shorted FeCAP made of (001)-oriented Pca21 Hf$_{0.5}$Zr$_{0.5}$O$_{2}$ and (111)-oriented, tantalum-terminated TaN electrodes, 8 cation planes thick, ordered alloy, rock-salt TaN strained to fit the film, abrupt single-domain model, polarization counted from cubic fluorite, with 1/2 O removed and 1/2 F added for each outermost cation at its top interface, polarized away from the top interface | RPBE on r²SCAN+rVV10 geometries (remark: not checked against measurements; an electrode reconstructed in the reference capacitor; includes any change in the interface's reconstruction) | energy change from the stoichiometric interface (relative to O2 and F2 at 0 K, uncorrected): 0.99 eV per O replaced